Calculated properties

- YPd2Ge2 (space group I4/mmm), (100) surface, 6.3 Å film: MACE-MPA-0 (machine-learned potential) surface formation energy 1.16 J m-2
- BaSeP2O8 (space group No. 12): optB88-vdW (remark: doubtful: it includes the strain energy of another functional's geometry) ΔEf -2.19 eV atom⁻¹